DFT results

1. S4TaW (space group P-6m2, hexagonal), point defect Nb_Ta, +1% biaxial strain in the (0001) plane, 1/4 doping: PBE+D3(BJ) substitution energy -0.01 eV